With DFT-PBEsol, we obtain for polar orthorhombic (Pca21) HfO2 with Ce on 12.5% of the cation sites ((111) film at +2% biaxial strain, one quasi-random Hf28Ce4O64 cell, uniform polarization reversal with the polar and spacer layers swapping roles) (remark: not checked against measurements) an energy of the reversed state relative to the start, with the dopants left in place of 5.7 meV per formula unit and a spontaneous polarization (half the charge switched along c) of 44.1 μC/cm².
With DFT (LDA), we obtain for polar o-HfO2 co-doped on the cation sublattice with Mg (6.25%) and Mo (6.25%) (mechanically free, single SQS configuration Hf28Mg2Mo2O64, uniform polarization flip, spacer layers turn polar and polar layers turn into spacers) (remark: not checked against measurements) an energy of the reversed state relative to the start, with the dopants left in place of 3.8 meV per formula unit and a spontaneous polarization (half the charge switched along c) of 56.9 μC/cm².